Simulation summary

monoclinic Y₂I₃ (C2/m) was studied in HSE06, where its theoretical minimum vertical gap between the valence and conduction bands equals 1.16 eV, its theoretical fundamental gap including spin–orbit effects equals 0.95 eV and its theoretical minimum direct band gap with spin-orbit coupling equals 1.15 eV.

Within HSE06, BaSr2F7 (C2/m) is found to have a theoretical minimum vertical gap between the valence and conduction bands of 2.82 eV.

Within HSE06, monoclinic Sr₂(CN₂)Br₂ (C2/m) is found to have a theoretical minimum vertical gap between the valence and conduction bands of 5.68 eV and a theoretical fundamental gap including spin–orbit effects of 5.19 eV.

monoclinic C₁₃H₁₇NO₄S (P2₁) was studied in HSE06, where its theoretical minimum vertical gap between the valence and conduction bands equals 5.29 eV and its theoretical fundamental gap including spin–orbit effects equals 5.28 eV.

monoclinic KBaSiO₃(OH) (P2₁) was studied in HSE06, where its theoretical minimum vertical gap between the valence and conduction bands equals 5.69 eV and its theoretical fundamental gap including spin–orbit effects equals 5.69 eV.

TcF6 (Pnma) was studied in HSE06, where its theoretical minimum vertical gap between the valence and conduction bands equals 1.79 eV.

Within HSE06, monoclinic BaHf(AsO₄)₂ (C2/m) is found to have a theoretical minimum vertical gap between the valence and conduction bands of 6.16 eV, a theoretical fundamental gap including spin–orbit effects of 6.11 eV and a theoretical minimum direct band gap with spin-orbit coupling of 6.16 eV.

Within HSE06, Gd2GeO5 (P21/c) is found to have a theoretical minimum vertical gap between the valence and conduction bands of 5.63 eV.